Relaxed structures from a DFT study of these cases:
- a regular Si-Si bond with added N near the interface of SiO2 on Si(001)
- a regular Si-Si bond near the interface of SiO2 on Si(001)

They can include metastable forms and reference structures, such as a clean host or a free molecule. Learned potentials proposed many of the starting structures, and made any amorphous part.

A periodic cell (H6NO86Si166, charge +1), relaxed in r2SCAN:
259
Lattice="12.1738 0 0 0 12.1738 0 -0.3008 0.1299 29.8115" pbc="T T T"
Si 9.313 11.224 0.103
O 3.828 1.334 0.166
Si 7.398 5.934 0.31
Si 2.522 8.943 0.393
O 10.23 9.912 0.394
Si 2.271 0.891 0.497
N 7.972 7.531 0.523
Si 4.334 5.405 0.603
Si 11.806 7.688 0.618
Si 7.065 10.65 0.608
Si 5.276 1.872 0.723
Si 11.943 3.847 0.706
Si 9.652 3.073 0.869
O 10.01 0.093 1.118
Si 2.345 10.964 1.664
Si 3.554 7.288 1.769
Si 7.373 8.642 1.781
Si 1.129 2.375 1.942
Si 12.111 5.834 1.925
Si 10.899 9.426 1.869
Si 6.096 0.081 1.977
Si 8.405 4.678 1.983
Si 4.758 3.665 2.085
Si 9.732 1.255 2.25
Si 5.457 7.915 3.085
Si 0.515 10.415 3.111
Si 1.781 6.605 3.222
Si 4.171 11.519 3.159
Si 2.891 3.073 3.347
Si 10.217 5.527 3.291
Si 9.081 9.099 3.332
Si 7.827 0.65 3.445
Si 6.607 4.194 3.399
Si 11.612 1.752 3.473
Si 1.126 8.525 4.491
Si 4.823 9.711 4.539
Si 3.546 1.165 4.59
Si 6.028 6.134 4.595
Si 10.866 3.671 4.657
Si 2.362 4.891 4.71
Si 9.653 7.302 4.714
Si 8.459 10.936 4.688
Si -0.028 12.071 4.728
Si 7.209 2.43 4.801
Si 2.968 9.106 5.905
Si 1.786 0.567 6.038
Si 5.334 1.794 6.033
Si 0.51 4.293 6.029
Si 4.218 5.504 6.004
Si 7.814 6.703 6.037
Si 11.529 7.935 5.982
Si 6.601 10.324 5.996
Si 9.072 3.057 6.069
Si 10.278 11.535 6.053
Si 9.677 1.213 7.394
Si 1.136 2.436 7.356
Si 4.783 3.658 7.37
Si 8.434 4.883 7.409
Si -0.072 6.118 7.383
Si 3.576 7.324 7.353
Si 7.213 8.524 7.398
Si 10.886 9.717 7.402
Si 2.388 10.908 7.358
Si 5.987 12.151 7.378
Si 7.825 0.617 8.727
Si 11.496 1.845 8.744
Si 2.953 3.067 8.727
Si 10.272 5.51 8.748
Si 1.76 6.707 8.736
Si 0.545 10.354 8.738
Si 6.601 4.256 8.755
Si 5.39 7.918 8.758
Si 9.048 9.121 8.765
Si 4.174 11.544 8.751
Si 3.556 1.232 10.085
Si 7.229 2.441 10.112
Si 10.896 3.681 10.11
Si 2.371 4.884 10.111
Si 5.984 6.077 10.133
Si 9.637 7.29 10.142
Si 1.125 8.523 10.094
Si 4.789 9.744 10.122
Si 8.44 10.979 10.097
Si -0.066 12.202 10.1
Si 5.382 1.839 11.448
Si 2.944 9.127 11.447
Si 10.265 11.614 11.45
Si 1.738 0.655 11.483
Si 9.058 3.094 11.47
Si 0.563 4.271 11.479
Si 4.165 5.485 11.525
Si 7.81 6.671 11.513
Si 11.478 7.912 11.471
Si 6.612 10.391 11.468
Si 9.678 1.287 12.825
Si -0.043 6.086 12.833
Si 7.185 8.544 12.796
Si 10.836 9.765 12.775
Si 2.329 10.957 12.772
Si 5.99 12.223 12.839
Si 1.171 2.479 12.904
Si 4.797 3.63 12.863
Si 8.44 4.857 12.927
Si 3.521 7.34 12.861
Si 8.989 9.202 14.125
Si 0.501 10.331 14.107
Si 4.128 11.558 14.144
Si 7.824 0.76 14.174
Si 11.478 1.901 14.235
Si 10.343 5.497 14.216
Si 5.359 7.99 14.17
Si 3.033 3.014 14.303
Si 6.572 4.231 14.292
Si 1.728 6.696 14.27
Si 9.727 7.412 15.444
Si 8.356 11.071 15.443
Si -0.1 12.158 15.445
Si 5.964 6.179 15.491
Si 3.571 1.105 15.647
Si 2.486 4.892 15.631
Si 1.052 8.553 15.579
Si 4.76 9.791 15.567
Si 10.887 3.694 15.689
Si 7.149 2.41 15.778
Si 7.93 6.638 16.645
Si 10.264 11.451 16.729
Si 6.422 10.954 16.785
Si 1.766 0.112 16.858
Si 11.25 8.481 16.907
Si 2.826 9.357 16.857
Si 5.525 1.077 17.009
Si 8.847 3.595 16.983
Si 0.652 4.318 16.95
Si 4.304 5.577 17.029
O 8.262 5.116 17.14
O 10.715 9.972 17.27
O 2.312 10.824 17.366
O 0.31 5.771 17.601
H 4.809 4.354 17.725
H 10.014 0.172 17.892
O 7.844 7.69 17.891
O 1.019 3.366 18.227
O 3.074 8.421 18.199
O 6.851 10.205 18.195
O 1.272 0.782 18.261
O 11.372 7.885 18.424
O 9.093 3.23 18.568
Si 4.158 7.298 18.677
Si 7.022 8.718 18.817
Si 11.674 6.37 18.861
O 5.548 8.082 18.988
Si 1.581 2.126 19.092
O 10.285 5.578 19.053
Si 4.609 1.409 19.214
O 3.194 2.245 19.263
Si 9.64 4.254 19.714
O 4.332 12.083 19.815
O 5.617 2.207 20.209
O 0.424 6.303 20.17
O 3.769 6.685 20.156
O 7.838 8.871 20.2
O 0.807 2.034 20.519
O 10.828 3.505 20.472
H 2.127 11.062 20.573
O 8.521 4.739 20.762
O 6.169 5.793 20.962
Si 3.455 11.443 21.043
O 10.591 0.958 21.142
O 8.004 1.546 21.069
H 2.353 7.997 21.121
O 8.711 11.217 21.127
Si 11.539 2.281 21.214
Si 4.74 6.386 21.439
Si 6.547 2.067 21.523
Si 8.122 9.762 21.516
Si 9.111 0.515 21.64
Si 0.512 6.896 21.664
O 4.206 10.145 21.655
Si 7.295 4.961 21.77
O 1.681 8 21.809
O 11.263 7.565 22.033
O 3.337 0.382 22.219
O 6.705 3.521 22.218
O 5.034 7.757 22.227
O 6.727 9.864 22.321
O 4.04 5.263 22.367
O 9.213 9.087 22.48
O 5.872 1.06 22.612
Si 5.229 9.319 22.575
O 0.743 5.633 22.653
O 11.687 2.759 22.757
O 7.653 5.779 23.145
Si 4.358 1.138 23.21
O 3.942 2.694 23.2
Si 10.391 8.266 23.179
O 9.027 0.616 23.259
O 9.874 4.643 23.544
Si 3.894 4.237 23.606
Si 10.982 3.554 23.978
O 11.358 9.174 24.121
Si 1.085 5.306 24.188
Si 8.911 5.774 24.171
O 9.701 7.171 24.166
O 4.96 9.498 24.176
O 2.462 4.498 24.292
O 11.341 0.241 24.363
Si 9.897 0.935 24.57
O 4.288 0.451 24.685
O -0.055 4.335 24.819
O 5.015 4.529 24.755
O 10.143 2.502 24.864
O 1.736 12.006 24.904
O 1.166 6.688 25.01
O 4.758 7.092 25.085
Si 5.403 8.543 25.404
O 7.039 8.518 25.538
Si 0.251 12.158 25.523
Si 11.191 9.415 25.719
Si 3.107 12.281 25.736
O 8.513 5.525 25.761
O 9.167 0.38 25.875
Si 4.831 5.686 25.867
O 9.583 9.539 25.897
O -0.216 10.758 26.224
Si 8.087 9.358 26.446
O 0.309 1.293 26.511
Si 1.068 7.393 26.458
O 2.225 8.523 26.547
O 11.808 8.158 26.558
O 2.908 1.399 26.706
O 7.433 10.81 26.718
O 3.295 11.009 26.714
O 3.553 5.35 26.774
O 6.112 5.856 26.837
O 4.809 8.981 26.849
Si 7.576 5.271 27.044
Si 8.276 12.133 27.121
Si 3.318 9.487 27.244
Si 1.535 1.914 27.405
O 7.424 3.729 27.402
O 1.662 3.542 27.512
O 7.257 1.127 27.562
O 1.247 6.21 27.58
Si 2.337 5.003 27.774
O 8.292 8.599 27.859
Si 7.299 2.484 28.425
O 9.248 11.783 28.369
O 8.08 6.048 28.527
O 1.264 1.22 28.849
O 3.076 9.402 28.844
Si 8.758 7.64 29.019
H -0.16 4.178 29.096
H 5.987 10.529 29.175
O 5.941 2.542 29.306
O 8.634 2.58 29.323
O 2.968 5.045 29.271
O 10.335 7.477 29.264
O 5.541 5.883 29.741
O 0.727 8.457 29.784

A periodic cell (H6NO86Si166, charge +1), relaxed in r2SCAN:
259
Lattice="12.1738 0 0 0 12.1738 0 -0.3008 0.1299 29.8115" pbc="T T T"
O 3.817 1.422 0.189
Si 9.474 4.348 0.302
O 6.025 5.846 0.304
Si 9.276 11.631 0.28
Si 2.549 9.026 0.411
Si 2.246 0.992 0.494
Si 11.731 7.926 0.477
Si 11.93 4.244 0.615
Si 5.327 1.889 0.664
Si 4.444 5.465 0.719
Si 7.178 10.473 0.676
O 9.175 0.998 0.829
Si 7.493 6.185 0.968
O 10.508 11 1.104
Si 2.32 11.038 1.698
Si 0.987 2.54 1.826
Si 3.527 7.341 1.827
Si 10.915 9.629 1.921
Si 6.075 12.175 1.93
Si 12.014 6.122 1.974
Si 7.279 8.415 1.965
Si 4.753 3.632 2.115
Si 9.284 1.734 2.304
Si 8.542 4.236 2.424
Si 5.337 7.973 3.247
Si 0.566 10.372 3.217
Si 4.14 11.558 3.169
Si 11.435 1.845 3.295
Si 2.803 3.107 3.306
Si 1.744 6.683 3.261
Si 9.086 9.038 3.33
Si 7.655 0.649 3.54
Si 10.267 5.478 3.458
Si 6.481 4.187 3.561
Si 3.47 1.206 4.575
Si 1.15 8.539 4.607
Si 4.744 9.782 4.626
Si 12.028 12.146 4.621
Si 2.32 4.914 4.706
Si 5.964 6.171 4.694
Si 8.43 10.907 4.68
Si 10.924 3.645 4.758
Si 9.636 7.296 4.78
Si 7.095 2.408 4.939
Si 1.683 0.6 5.987
Si 11.514 7.934 6.034
Si 2.945 9.135 6.01
Si 6.57 10.34 6.022
Si 10.24 11.547 6.033
Si 5.206 1.799 6.113
Si 9.041 3.051 6.096
Si 0.542 4.274 6.107
Si 4.152 5.503 6.055
Si 7.787 6.715 6.092
Si 9.643 1.203 7.41
Si 1.134 2.421 7.407
Si 4.718 3.67 7.433
Si 8.409 4.878 7.438
Si 12.085 6.112 7.421
Si 3.549 7.328 7.41
Si 7.179 8.539 7.433
Si 10.861 9.738 7.41
Si 2.308 10.959 7.365
Si 5.943 12.151 7.409
Si 7.791 0.617 8.743
Si 11.467 1.835 8.76
Si 2.923 3.053 8.796
Si 6.572 4.253 8.777
Si 10.25 5.501 8.77
Si 1.732 6.706 8.777
Si 5.368 7.911 8.793
Si 9.025 9.134 8.775
Si 0.505 10.37 8.762
Si 4.119 11.548 8.761
Si 3.547 1.218 10.122
Si 7.209 2.438 10.127
Si 10.875 3.672 10.125
Si 2.341 4.882 10.146
Si 9.617 7.293 10.145
Si 1.101 8.533 10.11
Si 4.745 9.74 10.129
Si 8.411 10.978 10.111
Si -0.096 12.203 10.127
Si 5.969 6.072 10.157
Si 1.724 0.635 11.498
Si 5.377 1.822 11.467
Si 9.039 3.085 11.479
Si 0.539 4.259 11.499
Si 4.149 5.474 11.541
Si 7.798 6.663 11.523
Si 11.457 7.912 11.47
Si 2.922 9.115 11.467
Si 6.581 10.375 11.466
Si 10.236 11.606 11.467
Si 9.666 1.281 12.831
Si -0.054 6.092 12.825
Si 7.164 8.532 12.8
Si 10.81 9.75 12.784
Si 2.31 10.941 12.791
Si 5.981 12.198 12.84
Si 1.173 2.461 12.906
Si 4.793 3.618 12.864
Si 8.429 4.849 12.932
Si 3.514 7.327 12.876
Si 8.968 9.179 14.133
Si 0.476 10.307 14.112
Si 4.126 11.533 14.146
Si 7.816 0.725 14.165
Si 11.484 1.883 14.222
Si 10.339 5.502 14.196
Si 5.359 7.957 14.188
Si 3.039 2.993 14.3
Si 6.563 4.208 14.293
Si 1.718 6.679 14.268
Si 8.359 11.05 15.445
Si -0.116 12.14 15.441
Si 5.966 6.141 15.515
Si 9.697 7.384 15.453
Si 3.586 1.085 15.64
Si 10.931 3.706 15.632
Si 2.503 4.877 15.612
Si 1.03 8.527 15.578
Si 4.759 9.765 15.566
Si 7.144 2.37 15.748
Si 7.935 6.554 16.68
Si 10.263 11.421 16.745
Si 1.769 0.095 16.819
Si 2.812 9.341 16.832
Si 6.433 10.911 16.785
Si 8.903 3.52 16.864
Si 0.688 4.317 16.94
Si 11.229 8.442 16.906
Si 5.537 1.033 17.008
Si 4.293 5.561 17.044
O 8.298 5.025 17.145
O 10.715 9.938 17.275
O 2.309 10.81 17.333
O 0.428 5.781 17.608
H 4.777 4.334 17.745
H 10.011 0.13 17.914
O 7.83 7.579 17.945
O 1.274 0.763 18.217
O 1.052 3.348 18.205
O 3.045 8.414 18.177
O 6.898 10.139 18.17
O 9.302 3.029 18.375
O 11.317 7.814 18.411
Si 4.127 7.302 18.675
Si 7.022 8.661 18.827
Si 11.721 6.322 18.851
O 10.41 5.403 18.976
O 5.518 8.086 18.974
Si 1.602 2.092 19.059
Si 4.627 1.342 19.215
O 3.215 2.187 19.253
Si 9.685 4.083 19.555
O 4.347 12.018 19.817
O 5.664 2.125 20.189
O 0.419 6.326 20.19
O 3.692 6.742 20.161
O 7.833 8.818 20.212
O 8.342 4.571 20.277
O 0.803 1.977 20.46
O 10.728 3.365 20.523
H 2.136 11.055 20.625
O 6.04 5.734 20.734
O 8.058 1.499 21.108
H 2.419 7.993 21.095
O 8.728 11.155 21.143
Si 3.478 11.415 21.073
O 10.631 0.842 21.209
Si 11.56 2.18 21.208
Si 7.273 4.938 21.403
Si 4.707 6.376 21.395
Si 6.598 2.056 21.51
Si 8.128 9.704 21.532
Si 9.134 0.438 21.691
Si 0.563 6.951 21.669
O 1.716 8.075 21.748
O 4.202 10.112 21.706
O 6.75 3.562 22.09
O 11.344 7.64 22.095
O 3.398 0.395 22.212
O 5.087 7.714 22.213
O 4.031 5.263 22.347
O 6.73 9.845 22.316
O 7.895 5.91 22.537
O 9.198 9.023 22.512
O 5.921 1.106 22.644
O 0.855 5.686 22.639
Si 5.249 9.278 22.597
O 11.845 2.657 22.729
O 10.048 4.575 23.116
Si 4.398 1.163 23.216
O 3.967 2.713 23.217
Si 10.386 8.232 23.234
O 9.03 0.516 23.315
Si 3.927 4.263 23.614
Si 8.982 5.641 23.698
Si 11.048 3.526 23.835
O 9.729 7.016 24.098
Si 1.129 5.321 24.178
O 11.236 9.172 24.249
O 5.024 9.469 24.202
O 2.505 4.509 24.334
O 11.353 0.259 24.417
Si 9.899 0.94 24.601
O 4.315 0.455 24.68
O 10.129 2.537 24.735
O -0.063 4.36 24.731
O 5.101 4.579 24.694
O 1.756 11.998 24.944
O 8.244 4.991 24.969
O 1.227 6.694 25.016
O 4.849 7.123 25.172
Si 5.497 8.575 25.469
O 7.123 8.599 25.641
Si 0.273 12.179 25.564
Si 3.141 0.127 25.742
Si 5.032 5.684 25.873
Si 11.225 9.396 25.857
O 9.209 0.412 25.959
O 9.661 9.386 26.268
O -0.209 10.788 26.283
O 0.36 1.357 26.503
Si 7.829 5.097 26.509
Si 1.223 7.41 26.457
O 2.364 8.556 26.514
O -0.197 8.171 26.613
O 2.959 1.438 26.689
O 6.412 5.855 26.705
Si 8.124 9.261 26.735
O 3.357 11.059 26.749
O 3.81 5.279 26.836
O 4.906 9.057 26.904
O 7.437 3.611 27.039
O 7.594 10.771 27.018
O 9.051 5.95 27.208
Si 3.402 9.535 27.268
Si 8.437 12.134 27.284
Si 1.599 1.965 27.395
O 1.796 3.584 27.571
O 1.488 6.246 27.577
O 7.478 1.141 27.827
Si 2.549 5.022 27.801
O 8.167 8.314 28.077
Si 7.339 2.664 28.343
Si 9.106 7.032 28.441
O 9.435 11.81 28.529
O 1.295 1.241 28.821
O 3.119 9.446 28.865
O 10.554 7.588 28.961
H -0.001 4.611 29.067
O 5.969 2.628 29.249
O 8.585 3.276 29.197
H 6.126 10.431 29.219
O 3.172 5.109 29.303
N 8.502 6.055 29.706
O 0.753 8.578 29.792

A periodic cell (H6NO86Si166, charge -1), relaxed in r2SCAN:
259
Lattice="12.1738 0 0 0 12.1738 0 -0.3008 0.1299 29.8115" pbc="T T T"
O 3.808 1.444 0.207
O 5.954 5.999 0.229
Si 9.32 11.585 0.226
Si 9.357 4.374 0.438
Si 2.542 9.03 0.441
Si 2.245 1.007 0.541
Si 11.742 7.884 0.501
O 9.312 0.944 0.728
Si 5.313 1.944 0.679
Si 11.804 4.148 0.695
Si 4.445 5.534 0.724
Si 7.165 10.594 0.665
Si 7.424 6.39 0.948
O 10.552 10.876 0.978
Si 2.337 11.046 1.715
Si 6.114 0.096 1.944
Si 0.983 2.511 1.89
Si 3.513 7.364 1.864
Si 7.256 8.55 1.873
Si 10.93 9.594 1.929
Si 12.01 6.074 1.976
Si 4.764 3.696 2.12
Si 9.4 1.798 2.166
Si 8.305 4.768 2.408
Si 5.37 7.991 3.234
Si 0.577 10.367 3.227
Si 4.183 11.576 3.168
Si 11.442 1.739 3.309
Si 2.825 3.101 3.304
Si 1.731 6.668 3.274
Si 9.063 9.058 3.308
Si 7.809 0.679 3.462
Si 10.241 5.535 3.467
Si 6.483 4.144 3.618
Si 3.499 1.209 4.584
Si 1.153 8.533 4.612
Si 4.768 9.784 4.625
Si 8.434 10.923 4.65
Si 10.883 3.615 4.677
Si 2.325 4.901 4.71
Si 5.96 6.164 4.69
Si 12.093 12.125 4.665
Si 9.645 7.339 4.788
Si 7.14 2.353 4.918
Si 1.731 0.587 6.015
Si 11.514 7.964 6.047
Si 2.959 9.14 6.005
Si 6.598 10.341 6.019
Si 10.254 11.54 6.022
Si 5.255 1.772 6.106
Si 9.05 3.049 6.08
Si 0.501 4.262 6.056
Si 4.153 5.517 6.057
Si 7.789 6.721 6.083
Si 9.659 1.204 7.394
Si 1.136 2.429 7.386
Si 4.742 3.662 7.405
Si 8.42 4.88 7.42
Si 12.083 6.106 7.394
Si 3.55 7.332 7.413
Si 7.184 8.539 7.431
Si 10.868 9.757 7.426
Si 2.343 10.955 7.386
Si 5.956 12.136 7.42
Si 7.811 0.613 8.738
Si 11.479 1.832 8.751
Si 2.937 3.053 8.767
Si 6.585 4.251 8.763
Si 10.257 5.501 8.76
Si 1.728 6.703 8.764
Si 5.377 7.907 8.793
Si 9.031 9.131 8.778
Si 0.522 10.376 8.767
Si 4.147 11.529 8.781
Si 3.555 1.219 10.11
Si 7.221 2.436 10.117
Si 10.885 3.67 10.114
Si 2.353 4.878 10.13
Si 9.627 7.289 10.142
Si 1.106 8.53 10.106
Si 4.764 9.727 10.145
Si 8.423 10.977 10.112
Si -0.082 12.207 10.129
Si 5.978 6.065 10.15
Si 1.739 0.638 11.496
Si 5.386 1.821 11.457
Si 9.05 3.083 11.472
Si 0.551 4.255 11.488
Si 4.156 5.47 11.534
Si 7.806 6.659 11.519
Si 11.464 7.91 11.47
Si 2.929 9.107 11.467
Si 6.598 10.37 11.474
Si 10.249 11.603 11.466
Si 9.674 1.279 12.827
Si -0.043 6.087 12.819
Si 7.179 8.526 12.803
Si 10.821 9.748 12.785
Si 2.321 10.939 12.786
Si 5.989 12.198 12.837
Si 1.183 2.462 12.903
Si 4.8 3.614 12.858
Si 8.439 4.845 12.927
Si 3.523 7.321 12.875
Si 8.98 9.174 14.137
Si 0.488 10.307 14.109
Si 4.135 11.531 14.144
Si 7.824 0.723 14.163
Si 11.493 1.88 14.218
Si 10.349 5.499 14.192
Si 5.368 7.954 14.186
Si 3.048 2.99 14.298
Si 6.57 4.206 14.288
Si 1.727 6.675 14.266
Si 8.367 11.048 15.446
Si -0.107 12.138 15.441
Si 5.975 6.139 15.514
Si 9.71 7.379 15.457
Si 3.592 1.082 15.642
Si 10.936 3.701 15.629
Si 2.51 4.872 15.612
Si 1.042 8.526 15.575
Si 4.768 9.762 15.566
Si 7.15 2.369 15.746
Si 7.943 6.553 16.68
Si 10.272 11.418 16.742
Si 1.776 0.09 16.821
Si 2.821 9.338 16.832
Si 6.44 10.908 16.785
Si 8.907 3.519 16.861
Si 0.692 4.31 16.934
Si 11.243 8.441 16.904
Si 5.544 1.031 17.01
Si 4.301 5.559 17.043
O 8.303 5.023 17.152
O 10.724 9.936 17.279
O 2.316 10.806 17.341
O 0.429 5.771 17.612
H 4.785 4.338 17.756
H 10.023 0.124 17.915
O 7.835 7.576 17.95
O 1.282 0.755 18.224
O 1.055 3.342 18.204
O 3.054 8.414 18.181
O 6.902 10.136 18.176
O 9.303 3.033 18.379
O 11.338 7.818 18.414
Si 4.133 7.298 18.674
Si 11.724 6.321 18.849
Si 7.027 8.658 18.829
O 10.401 5.419 18.977
O 5.525 8.082 18.983
Si 1.605 2.088 19.058
Si 4.633 1.345 19.216
O 3.218 2.186 19.258
Si 9.684 4.093 19.551
O 4.355 12.022 19.827
O 5.658 2.133 20.2
O 0.419 6.312 20.191
O 3.696 6.738 20.162
O 7.837 8.817 20.216
O 8.345 4.574 20.287
O 0.805 1.981 20.461
O 10.738 3.38 20.512
H 2.141 11.069 20.631
O 6.04 5.727 20.738
O 8.05 1.499 21.105
H 2.418 7.98 21.081
O 8.728 11.16 21.134
Si 3.483 11.421 21.083
O 10.628 0.856 21.191
Si 11.56 2.192 21.204
Si 7.277 4.941 21.414
Si 4.709 6.374 21.398
Si 6.594 2.059 21.52
Si 8.129 9.711 21.533
Si 9.135 0.444 21.684
Si 0.555 6.955 21.665
O 1.708 8.082 21.725
O 4.201 10.111 21.707
O 6.756 3.564 22.099
O 11.334 7.65 22.072
O 3.403 0.397 22.224
O 5.094 7.717 22.203
O 6.727 9.854 22.311
O 4.032 5.268 22.356
O 7.888 5.92 22.544
O 9.2 9.037 22.514
O 0.848 5.702 22.645
Si 5.249 9.279 22.602
O 5.918 1.112 22.657
O 11.838 2.673 22.723
O 10.037 4.591 23.112
Si 4.395 1.17 23.234
O 3.965 2.721 23.216
Si 10.392 8.242 23.23
O 9.041 0.521 23.302
Si 3.92 4.269 23.628
Si 8.973 5.653 23.714
Si 11.037 3.542 23.831
O 9.734 7.027 24.09
Si 1.12 5.337 24.188
O 11.264 9.176 24.227
O 5.013 9.462 24.2
O 2.488 4.51 24.326
O 11.356 0.288 24.426
Si 9.894 0.953 24.602
O 4.309 0.469 24.697
O 10.115 2.553 24.719
O -0.076 4.373 24.727
O 5.085 4.577 24.712
O 8.236 5.007 24.98
O 1.222 6.707 25.02
O 1.754 12.023 24.95
O 4.841 7.116 25.173
Si 5.486 8.569 25.476
O 7.111 8.596 25.623
Si 0.271 12.2 25.58
Si 3.134 0.137 25.766
Si 11.218 9.411 25.84
O 9.181 0.435 25.937
Si 5.02 5.684 25.899
O 9.642 9.428 26.183
O -0.208 10.796 26.27
O 0.361 1.366 26.527
Si 7.837 5.108 26.537
Si 1.204 7.418 26.473
O 2.347 8.562 26.525
O -0.219 8.181 26.599
O 2.953 1.444 26.712
O 6.404 5.851 26.713
Si 8.119 9.285 26.704
O 3.782 5.291 26.843
O 3.346 11.055 26.751
O 4.89 9.056 26.902
O 7.557 10.794 26.942
O 7.461 3.614 27.046
O 9.054 5.987 27.194
Si 3.39 9.533 27.291
Si 8.414 12.139 27.268
Si 1.596 1.97 27.44
O 1.792 3.59 27.588
O 1.458 6.246 27.576
O 7.493 1.159 27.836
Si 2.531 5.035 27.835
O 8.201 8.36 28.04
Si 7.323 2.681 28.372
Si 9.095 7.049 28.46
O 9.437 11.731 28.451
O 1.295 1.238 28.851
O 3.111 9.442 28.879
O 10.557 7.596 28.968
O 5.911 2.632 29.203
H -0.097 4.513 29.151
H 6.117 10.539 29.204
O 8.5 3.316 29.272
O 3.147 5.145 29.325
N 8.425 6.115 29.688
O 0.756 8.569 29.8
